Simulation summary

We ran DFT-LDA on Sn2PbSi5 [Cmm2, No. 35] (-2% (001) biaxial strain) and found that its calculated VBM–CBM gap is 0.00 eV.